{"formula": "rhombohedral Co2AgGe4", "sg": "R-3m, No. 166", "xc": "PET-OMat-S (machine-learned potential)", "elastic constant C44 [GPa]": 38.10, "ν_H": 0.323, "longitudinal wave velocity of the polycrystalline aggregate [km s⁻¹]": 4.600, "v_t (polycrystal) [km s⁻¹]": 2.350, "Debye temperature Θ_D from the average sound velocity [K]": 309.8}
{"formula": "orthorhombic Na3LiO4", "sg": "Amm2, No. 38", "xc": "DFT-PBEsol", "ΔE_f [eV atom⁻¹]": -1.12}